When tetragonal AsCa4ClSSe (I-4m2) (-1% [100] uniaxial strain) is calculated with r2SCAN meta-GGA, the theoretical VBM–CBM gap is 1.75 eV.
We ran r2SCAN meta-GGA on rhombohedral Al4As2GaSb3 (R3m) and found that its V/N is 26.8 Å3/atom.
We ran GGA-PBEsol on RbMgSb (P4/nmm) (at 1.5 GPa) (remark: doubtful) and found that its mean electronic dielectric constant ε∞ is 7.642 and its directionally averaged long-wavelength refractive index is 2.764.
We ran GGA-PBEsol on tetragonal InS4TeTl (I-4) and found that its Voigt–Reuss–Hill shear modulus is 12.25 GPa, its E_VRH is 30.11 GPa, its maximum zone-centre phonon frequency ω_max of the modelled cell is 330.5 cm⁻¹, its enthalpy of mixing ΔH_mix from the I4/m end members In2TeS4 and Tl2TeS4 is 1.220 meV atom⁻¹, its VRH Poisson's ratio is 0.229 and its longitudinal sound speed in the polycrystalline material is 2.576 km/s.
We ran HSE06 hybrid DFT on monoclinic LuO4Ta (P2/c) (+2.4% [010] uniaxial strain) and found that its lowest Γ-point phonon frequency excluding acoustic modes (imaginary reported as negative) is 93.35 cm⁻¹.
When tetragonal K2MgS4Sn (I-42m) is calculated with TM, the enthalpy of formation is -1.18 eV per atom.
We ran GGA-PBEsol on MnIn (Pm-3m) (remark: not the ground state) and found that its density is 8.244 g cm⁻³, its avg. NN distance rNN is 2.811 angstrom, its lattice parameter along the a axis is 3.246 angstrom and its average In-site bond length (12 nearest neighbors) is 2.956 angstrom.
When GaAl2B2Sb5 (R3m) is calculated with DFT-LDA, the enthalpy of formation is 0.24 eV per atom.